Computed values

With PET-OMat-S (machine-learned potential), we obtain for LaY$_{2}$Co$_{2}$B$_{2}$O$_{3}$ [I4/mmm] (+1% biaxial strain in the (001) plane) an E$_{strained}$ − E$_{unstrained}$ of 2.138 meV per atom and a mean biaxial stress (tension positive) of 2.687 GPa.